First-principles data

[rev-vdW-DF2] TaRu3Ge2 (P4/mmm), (110) surface, 8.5 Å film: work function = 4.82 eV
[r2SCAN+rVV10] TiNi2Cu (Pmmn), (100) slab, thickness t = 8.3 Å: work function = 4.74 eV
[HSE06 hybrid DFT] YCuPb, slab cut parallel to the (10-10) plane, ≈8 Å thick, Cu → Ni substitution at the outermost Cu sites: work function = 4.58 eV
[DFT (PBEsol)] Sc2InN, slab cut parallel to the (10-10) plane, ca. 14 Å thick, in the ordered crystal's own setting, outermost In sites occupied by Al: work function = 3.27 eV
[HSE06 hybrid DFT] BaNiAuP (P4/nmm), (101) slab, thickness t = 7.3 Å (remark: doubtful: this k-mesh is coarse for a metal): work function = 3.53 eV
[r2SCAN meta-GGA] TiCrAs (P-62m), (10-10) slab, thickness t = 5.7 Å (remark: doubtful): work function = 4.06 eV
[BEEF-vdW] LuSn2 (Cmcm), (001) slab, thickness t = 8.5 Å: work function = 4.13 eV
[HSEsol] Ti3MoGa2 (P4/mmm), (110) surface, 11.3 Å film: work function = 4.60 eV
[AM05] Hf4GeC2Bi (P-6m2), (11-20) slab, thickness t = 6.7 Å: work function = 3.21 eV
[vdW-DF2] LaRuPdSi2 (I-4m2), (100) surface, 6.2 Å film: work function = 3.69 eV
[r2SCAN meta-GGA] Y5AuSe4 (I4/m), (100) surface, 18.1 Å film: work function = 2.78 eV
[HSE06 hybrid DFT] BaFeP (P4/nmm), (100) slab, thickness t = 5.7 Å (remark: doubtful): work function = 2.54 eV
[rev-vdW-DF2] HfPt3Pd4 (Immm), (010) slab, thickness t = 9.9 Å: work function = 5.14 eV
[DFT-LDA] GeBiGaTe4 (C2/m), two-dimensional crystal, 1-layer (remark: doubtful): work function = 4.95 eV
[r2SCAN meta-GGA] BaAg2GaSn (P4/nmm), (100) surface, 11.8 Å film: work function = 3.58 eV
[DFT-LDA] ScAs, slab cut parallel to the (001) plane, ≈14 Å thick, Sc → Lu substitution at the outermost Sc sites: work function = 4.38 eV
[optB86b-vdW] Rb2TcCl2Br4 (I4/mmm), (101) surface, 17.5 Å film: work function = 5.28 eV
[r2SCAN meta-GGA] Pd7InSb2As2 (C2/m), (100) slab, thickness t = 8.1 Å: work function = 4.54 eV
[SG4] Sc3NiAl5 (P-62m), (10-10) slab, thickness t = 11.6 Å: work function = 3.66 eV
[DFT (PBEsol)] ScFe6Ge4 (R-3m), (0001) slab, thickness t = 6.5 Å (remark: not the ground state): work function = 4.91 eV
[vdW-DF-cx] Au5Cu, (010) film, about 8 Å thick ({11-20} on the underlying hexagonal axes), with Li for the outermost Au: work function = 2.65 eV
[DFT (PBEsol)] Pt2Ag, slab cut parallel to the (11-20) plane, approximately 12 Å thick, {110} in cubic notation, with gold replacing the outermost silver: work function = 5.29 eV
[DFT (PBEsol)] CrAu8Ag2 (P-1), (100) slab, thickness t = 9.8 Å (remark: not the ground state): work function = 4.97 eV
[r2SCAN+SOC] ZrPtZn2 (F-43m), (110) surface, 8.9 Å film: work function = 4.11 eV